Crystal, Space group, System, Theory, Result
YPt2NiB, "P4/mmm, #123", -, optB88-vdW, formation energy per atom -0.71 eV atom⁻¹
BaSiF6, Fm-3m, +1.5% biaxial strain in the (001) plane, r2SCAN+D3(BJ), low-frequency dielectric constant 4.7